## Cs2BrI [P4/mmm]
DFT-PBEsol results
remark: without LO-TO splitting
highest zone-center phonon: 79 cm-1

## Ru-Pt compound Ru5Pt [Pmmn]
DFT-PBEsol results
remark: without LO-TO splitting
highest zone-center phonon: 265 cm-1